{"formula": "inward diffusion of H at the Rh(100) surface", "case": "the most weakly bound atom of an adsorbed layer of 15.5 H atoms/nm² (9 per cell), with the others left on the surface, from its most stable site up to 2.15 Å deep to that 2.15 to 4.3 Å deep, no tunneling", "xc": "r2SCAN+rVV10 + harmonic transition-state theory on rescaled rev-vdW-DF2 geometries and vibrations", "remark": "not checked against measurements", "decadic logarithm of the 200 °C rate coefficient in s⁻¹": 8.0, "decadic logarithm of the 300 °C rate coefficient in s⁻¹": 8.8, "decadic logarithm of the 400 °C rate coefficient in s⁻¹": 9.4}
{"formula": "silicon in-diffusion at Cu(100)", "case": "areal density 1.7 Si nm⁻², inward hop from the lowest-energy on-surface site to the lowest-energy site between 2.15 and 4.3 Å deep", "xc": "RPBE + harmonic transition-state theory on rescaled rev-vdW-DF2 geometries and vibrations", "remark": "not checked against measurements; a whole plane shifted sideways, so it may depend on the slab's size; the saddle leads to a state with a displaced host atom", "decadic logarithm of the 200 °C rate coefficient in s⁻¹": -10.4, "decadic logarithm of the 300 °C rate coefficient in s⁻¹": -6.4, "decadic logarithm of the 400 °C rate coefficient in s⁻¹": -3.6}
{"formula": "inward migration of fluorine at the Si/Ti-terminated (210) surface of TiSi", "case": "axes b < c < a, the most weakly bound atom of an adsorbed layer of 10.3 F atoms/nm² (10 per cell), with the others left on the surface, from its most stable site on the surface to that up to 2.15 Å deep", "xc": "RPBE + harmonic transition-state theory on rescaled rev-vdW-DF2 geometries and vibrations", "remark": "not checked against measurements; metastable, as a structure with a displaced host atom lies lower", "decadic logarithm of the 200 °C rate coefficient in s⁻¹": -13.9, "decadic logarithm of the 300 °C rate coefficient in s⁻¹": -9.2, "decadic logarithm of the 400 °C rate coefficient in s⁻¹": -6.0}
{"formula": "H migration toward the Al-terminated (100) face of NiAl from below", "case": "from the most stable absorbed state of H at depth 2.15–4.3 Å to that at depth ≤ 2.15 Å, at 1.5 atoms/nm², tunneling ignored", "xc": "RPBE + harmonic transition-state theory on rescaled rev-vdW-DF2 geometries and vibrations", "remark": "not checked against measurements", "decadic logarithm of the 200 °C rate coefficient in s⁻¹": 8.8, "decadic logarithm of the 300 °C rate coefficient in s⁻¹": 9.6, "decadic logarithm of the 400 °C rate coefficient in s⁻¹": 10.1}
{"formula": "non-crystalline SrTiO3", "case": "reaction Ti-O + H2 → Ti-H + H-O of one molecule with one Ti-O bond, at one 1.84 Å bond picked for a low product, with the attacked Ti bonded to 5 O, and the leaving O to 1 Ti and 4 Sr at angles of 89°, 95°, 105° and 159° to the bond", "xc": "transition-state theory on r2SCAN+rVV10", "remark": "not checked against measurements; a learned potential made the glass; other bonds change too; the search is unsure in glasses with a metal; reducing the cations instead may be far more favourable; includes the molecule's move from another atom, where it may react more easily; the attacked bond doesn't fully break; no tunnelling or back reaction", "log₁₀ k (k in s⁻¹, from the reactant complex, 400 °C)": 6.3, "log₁₀ k (k in s⁻¹, from the reactant complex, 900 °C)": 8.9}
{"formula": "non-crystalline InGaZnO4", "case": "reaction Ga-O + H2O → Ga-OH + H-O of one molecule with one Ga-O bond, for one 1.91 Å Ga–O bond chosen for a low-energy transition state, attacked Ga bonded to 5 O, leaving O bonded to 2 Ga and 1 In at 104° and 105° to that bond", "xc": "transition-state theory on r2SCAN+rVV10", "remark": "not checked against measurements; a learned potential made the glass; other bonds change too; may be several orders of magnitude too high; the search is unsure in glasses with a metal; includes the molecule's move from another atom, where it may react more easily; a higher saddle may lie on the way; no tunnelling or back reaction", "log₁₀ k (k in s⁻¹, from the reactant complex, 25 °C)": -2.1}
{"formula": "inward diffusion of B at the Si-terminated NiSi2(111) surface", "case": "2.0 B atoms/nm², from its most stable site up to 2.58 Å deep to that 2.58 to 5.16 Å deep", "xc": "r2SCAN+rVV10 + harmonic transition-state theory on rescaled rev-vdW-DF2 geometries and vibrations", "remark": "not checked against measurements; a host atom moved far off its site; metastable, as a structure with a displaced host atom lies lower; a lower minimum on the outer side makes the barrier from there higher; the saddle leads to a state with a displaced host atom", "decadic logarithm of the 200 °C rate coefficient in s⁻¹": 1.8, "decadic logarithm of the 300 °C rate coefficient in s⁻¹": 3.7, "decadic logarithm of the 400 °C rate coefficient in s⁻¹": 5.1}
{"formula": "non-crystalline HfAl2O5", "case": "reaction Hf-O + NH3 → Hf-NH2 + H-O of one molecule with one Hf-O bond, reaction at one typical 2.12 Å bond, where the attacked Hf has 6 O ligands and the departing O binds 2 Al and 1 Hf at 117° and 132° to that bond", "xc": "transition-state theory on r2SCAN+rVV10", "remark": "not checked against measurements; a learned potential made the glass; other bonds change too; the search is unsure in glasses with a metal; includes the molecule's move from another atom, where it may react more easily; the attacked bond doesn't fully break; no tunnelling or back reaction", "log₁₀ k (k in s⁻¹, from the reactant complex, 400 °C)": -1.9, "log₁₀ k (k in s⁻¹, from the reactant complex, 900 °C)": 4.6}
{"formula": "inward diffusion of F at the Al-terminated θ-CuAl2(001) surface", "case": "the most weakly bound atom of an adsorbed layer of 9.6 F atoms/nm² (7 per cell), with the others left on the surface, from its most stable site on the surface to that up to 2.15 Å deep", "xc": "BEEF-vdW + harmonic transition-state theory on rescaled rev-vdW-DF2 geometries and vibrations", "remark": "not checked against measurements; the layer reconstructs the surface, and other reconstructions may be lower; a whole plane shifted sideways, so it may depend on the slab's size; the saddle leads to a state with a displaced host atom", "decadic logarithm of the 200 °C rate coefficient in s⁻¹": -2.0, "decadic logarithm of the 300 °C rate coefficient in s⁻¹": 0.6, "decadic logarithm of the 400 °C rate coefficient in s⁻¹": 2.4}
{"formula": "non-crystalline Hf2Si2O5N2", "case": "reaction Hf-O + H2 → Hf-H + H-O of one molecule with one Hf-O bond, for one typical 2.33 Å bond joining the target Hf (neighbors: 5 O, 2 N) to the leaving O (neighbors: 1 Si, 2 Hf, angles to this bond 87° and 108°)", "xc": "transition-state theory on r2SCAN+rVV10", "remark": "not checked against measurements; a learned potential made the glass; the search is unsure in glasses with a metal; includes the molecule's move from another atom, where it may react more easily; the attacked bond doesn't fully break; no tunnelling or back reaction", "log₁₀ k (k in s⁻¹, from the reactant complex, 400 °C)": 3.0, "log₁₀ k (k in s⁻¹, from the reactant complex, 900 °C)": 7.1}
{"formula": "non-crystalline ZnSnO3", "case": "reaction Zn-O + NH3 → Zn-NH2 + H-O of one molecule with one Zn-O bond, local environment of one typical 2.1 Å bond: 6 O around the attacked Zn, 3 Zn and 1 Sn around the departing O, with angles of 89°, 107° and 148° to the bond at the latter", "xc": "transition-state theory on r2SCAN+rVV10", "remark": "not checked against measurements; a learned potential made the glass; other bonds change too; may be several orders of magnitude too high; the search is unsure in glasses with a metal; includes the molecule's move from another atom, where it may react more easily; no tunnelling or back reaction", "log₁₀ k (k in s⁻¹, from the reactant complex, 25 °C)": 5.9}
{"formula": "F in-diffusion at the Ru/Si-terminated CsCl-type RuSi(110) surface", "case": "1.4 × 10¹⁴ F atoms/cm², migration from the most favorable site no deeper than 2.15 Å to the most favorable one 2.15–4.3 Å deep", "xc": "rev-vdW-DF2 + harmonic transition-state theory", "remark": "not checked against measurements; the shallow and deep sites lie at nearly one depth; a host atom moved far off its site; metastable, as a structure with a displaced host atom lies lower; rough, as the saddle is mainly a motion of other atoms", "decadic logarithm of the 200 °C rate coefficient in s⁻¹": 12.4, "decadic logarithm of the 300 °C rate coefficient in s⁻¹": 12.5, "decadic logarithm of the 400 °C rate coefficient in s⁻¹": 12.6}
{"formula": "F penetration into hexagonal MoSi2 through its Si-terminated (10-11) surface", "case": "weakest-bound F_ads of 7 per cell (9.8 atoms nm⁻²), starting in the first 2.15 Å below the surface and ending 2.15–4.3 Å below it, both at minimum-energy sites, coadsorbates staying on the surface", "xc": "r2SCAN+rVV10 + harmonic transition-state theory on rescaled rev-vdW-DF2 geometries and vibrations", "remark": "not checked against measurements; a whole plane shifted sideways, so it may depend on the slab's size", "decadic logarithm of the 200 °C rate coefficient in s⁻¹": 0.7, "decadic logarithm of the 300 °C rate coefficient in s⁻¹": 2.8, "decadic logarithm of the 400 °C rate coefficient in s⁻¹": 4.3}
{"formula": "oxygen in-diffusion at Ru(10-10)", "case": "θ_O = 4.3 nm⁻² (3 atoms/cell), least-bound adatom, IS: lowest on-surface minimum, FS: lowest subsurface minimum at depth ≤ 2.15 Å, rest of the adlayer still adsorbed", "xc": "rev-vdW-DF2 + harmonic transition-state theory", "remark": "not checked against measurements; rough, as the saddle is mainly a motion of other atoms; the saddle leads to a state with another adatom moved", "decadic logarithm of the 200 °C rate coefficient in s⁻¹": -22.6, "decadic logarithm of the 300 °C rate coefficient in s⁻¹": -16.4, "decadic logarithm of the 400 °C rate coefficient in s⁻¹": -12.0}
{"formula": "non-crystalline Ga2O3", "case": "reaction Ga-O + HF → Ga-F + H-O of one molecule with one Ga-O bond, attack on the Ga of an GaO4 unit at one 1.84 Å bond chosen for a low saddle point, leaving O shared by 3 Ga at 94° and 118° to that bond", "xc": "transition-state theory on r2SCAN+rVV10", "remark": "not checked against measurements; a learned potential made the glass; the search is unsure in glasses with a metal; the attacked bond doesn't fully break; no tunnelling or back reaction", "log₁₀ k (k in s⁻¹, from the reactant complex, 400 °C)": 12.0, "decadic logarithm of the rate in s⁻¹, normalised per bond, with the dissolved molecules in equilibrium with 1 bar of gas at 400 °C": 8.5, "log₁₀ k (k in s⁻¹, from the reactant complex, 900 °C)": 12.3, "decadic logarithm of the rate in s⁻¹, normalised per bond, with the dissolved molecules in equilibrium with 1 bar of gas at 900 °C": 7.2}
{"formula": "outward hopping of atomic H at the Pd(111) facet", "case": "the least strongly bound of 10.1 H/nm² adsorbed atoms (6 per cell), the others staying on the surface, from its preferred site 2.15 to 4.3 Å below the surface up to its preferred site in the top 2.15 Å, without quantum tunnelling", "xc": "rev-vdW-DF2 + harmonic transition-state theory", "remark": "not checked against measurements", "decadic logarithm of the 200 °C rate coefficient in s⁻¹": 9.4, "decadic logarithm of the 300 °C rate coefficient in s⁻¹": 9.9, "decadic logarithm of the 400 °C rate coefficient in s⁻¹": 10.2}